DFT results

compound	space group	system	functional	remark	result	expt.
RbCaH2F	P4/mmm	+1.6% uniaxial strain along [100], other dimensions held	DFT-r2SCAN	-	frequency of the lowest Γ-point optical mode (negative values denote imaginary frequencies) 65.32 cm-1; relative permittivity ε_r (electronic contribution, averaged over directions) 2.631; directionally averaged long-wavelength refractive index 1.622	-
RbSiH2	C2	+2% biaxial strain in the (100) plane, other dimensions held	DFT-r2SCAN	-	frequency of the lowest Γ-point optical mode (negative values denote imaginary frequencies) 53.42 cm-1; relative permittivity ε_r (electronic contribution, averaged over directions) 3.112; directionally averaged long-wavelength refractive index 1.764	-
tetragonal Ir2BaSb2	I4/mmm, #139	-	PET-OMat-S (machine-learned potential)	-	frequency of the lowest Γ-point optical mode (negative values denote imaginary frequencies) 64.94 cm-1	-
rhombohedral AlAuS2	R-3m, #166	-	MACE-MPA-0+D3(BJ) (machine-learned potential)	-	frequency of the lowest Γ-point optical mode (negative values denote imaginary frequencies) 85.47 cm-1	-
trigonal SnGaSb	P-3m1, #164	-	DFT-r2SCAN	-	frequency of the lowest Γ-point optical mode (negative values denote imaginary frequencies) 32.34 cm-1	-
TlSe-type GaInTe2	I4/mcm, #140	P = 4 GPa	DFT-PBEsol	-	frequency of the lowest Γ-point optical mode (negative values denote imaginary frequencies) 35.15 cm-1	-
cubic SnPt4Zr	F-43m, #216	-	BEEF-vdW	-	frequency of the lowest Γ-point optical mode (negative values denote imaginary frequencies) -73.55 cm-1	-
tetragonal Cu2YMg2	I4/mmm, #139	-	SevenNet-0 (machine-learned potential)	-	frequency of the lowest Γ-point optical mode (negative values denote imaginary frequencies) 90.63 cm-1	-
trigonal Zn5MgS3Se3	P3m1, #156	-1.2% equibiaxial strain in (0001)	DFT-PBEsol	-	frequency of the lowest Γ-point optical mode (negative values denote imaginary frequencies) 29.89 cm-1; relative permittivity ε_r (electronic contribution, averaged over directions) 6.255; directionally averaged long-wavelength refractive index 2.501; birefringence n_∥ − n_⊥ relative to the optic axis -0.006	-
Heusler Co2MnGa	Fm-3m	+3% uniaxial strain along [111]	DFT-r2SCAN	-	frequency of the lowest Γ-point optical mode (negative values denote imaginary frequencies) 201.5 cm-1	-
trigonal RhCdTlCl6	P312, #149	+1% equibiaxial strain in (10-10)	DFT-r2SCAN	-	frequency of the lowest Γ-point optical mode (negative values denote imaginary frequencies) 31.19 cm-1	-
triclinic PbAgF6	P-1, #2	-	MACE-MPA-0 (machine-learned potential)	-	frequency of the lowest Γ-point optical mode (negative values denote imaginary frequencies) 73.71 cm-1	-
tetragonal Ir2LaB2C	I4/mmm, #139	-	MACE-MPA-0 (machine-learned potential)	-	frequency of the lowest Γ-point optical mode (negative values denote imaginary frequencies) 70.32 cm-1	-
HgZn3S2Te2	P3m1	-	DFT-PBEsol	-	frequency of the lowest Γ-point optical mode (negative values denote imaginary frequencies) 17.15 cm-1	-
orthorhombic PtRuO4	Cmmm, #65	-	optPBE-vdW	-	frequency of the lowest Γ-point optical mode (negative values denote imaginary frequencies) -41.39 cm-1	-
hexagonal AlPd2Y	P6_3/mmc, #194	P = 3 GPa	DFT-r2SCAN	-	frequency of the lowest Γ-point optical mode (negative values denote imaginary frequencies) 78.37 cm-1	-
zinc-blende ZnS	F-43m	+6.75% shear strain between [110] and [001]	BLYP+D3(BJ)	-	frequency of the lowest Γ-point optical mode (negative values denote imaginary frequencies) 274.2 cm-1; relative permittivity ε_r (electronic contribution, averaged over directions) 5.925; directionally averaged long-wavelength refractive index 2.434	unstrained ZnS (cubic, F-43m): electronic permittivity = 5.13; unstrained ZnS (β, F-43m): refractive index = 2.4
orthorhombic SnKH	Ama2, #40	-3% equibiaxial strain in (001)	DFT (LDA)	doubtful: it relaxed to a cell whose proportions differ from the given one's by over 8%	frequency of the lowest Γ-point optical mode (negative values denote imaginary frequencies) 34.78 cm-1	-
rhombohedral InTi2N	R3m, #160	-	DFT-r2SCAN	-	frequency of the lowest Γ-point optical mode (negative values denote imaginary frequencies) 96.05 cm-1	-
Cd3Zn2STe4	Cm	-	PET-MAD-S 1.6 (machine-learned potential)	-	frequency of the lowest Γ-point optical mode (negative values denote imaginary frequencies) 31.00 cm-1	-
monoclinic AlIn3As4	Pm, #6	-	DFT-r2SCAN	-	frequency of the lowest Γ-point optical mode (negative values denote imaginary frequencies) 43.92 cm-1	-
tetragonal Cu3CaB	P4mm, #99	-	DFT-PBEsol	-	frequency of the lowest Γ-point optical mode (negative values denote imaginary frequencies) 85.67 cm-1	-
rutile-type ruthenium dioxide	-	-2.25% equibiaxial strain in (001)	DFT-PBEsol	-	frequency of the lowest Γ-point optical mode (negative values denote imaginary frequencies) 166.5 cm-1	-
SnPtS2Te2	P2/m	-1.2% uniaxial strain along [100]	optB88-vdW	-	frequency of the lowest Γ-point optical mode (negative values denote imaginary frequencies) 71.04 cm-1	-